First-principles data

the In-Bi compound In2Bi in Cmcm was studied in r2SCAN+rVV10, where its mean atomic volume equals 28.4 Å³ per atom.